First-principles data

compound & space group & system & method & remark & surface energy σ [J/m²] & observed \\
\hline
beta-antimony dioxide & C2/c & (001)-oriented surface, t_film = 9.2 Å & PBE+rVV10L & doubtful: it includes the strain energy of another functional's geometry & 1.32 & - \\
AgO4I & I-42m & (110)-oriented surface, t_film = 14.7 Å & r2SCAN & doubtful: it includes the strain energy of another functional's geometry & 0.15 & - \\
Au (gold) & - & (001)-oriented surface, t_film = 8.2 Å & SevenNet-0 (machine-learned potential) & - & 0.93 & Au (Fm-3m): mean surface energy 1.41 J/m² (at melting point, in vacuum, zero creep) \\
TiCoNiSi6 & I4mm & (100)-oriented surface, t_film = 3.7 Å & PET-OMat-S (machine-learned potential) & - & 1.36 & - \\
In4AlP3As2 & R3m & (11-20)-oriented surface, t_film = 6.2 Å & PBEsol & - & 0.67 & - \\
GaAlP2 & Pmc21 & (110)-oriented surface, t_film = 10.0 Å & PBE+D3 & doubtful: it includes the strain energy of another functional's geometry & 0.95 & - \\
PdAuSn8 & C222 & (010)-oriented surface, t_film = 11.5 Å & optB88-vdW & doubtful: it includes the strain energy of another functional's geometry & 0.53 & - \\
InBi (indium monobismuthide) & F-43m & (110)-oriented surface, t_film = 19.4 Å & PBE & - & 0.26 & - \\
TaNbN2 & Imm2 & (100)-oriented surface, t_film = 7.4 Å & MACE-MPA-0 (machine-learned potential) & - & 2.57 & - \\
Ga3Al2P2As3 & R3m & (11-20)-oriented surface, t_film = 6.0 Å & PBE & - & 0.71 & - \\
TiMoN2 & P-3m1 & (10-10)-oriented surface, t_film = 9.9 Å & PBE & - & 1.85 & - \\
LaCu2 & P6/mmm & (11-20)-oriented surface, t_film = 4.3 Å & PBEsol & - & 1.33 & - \\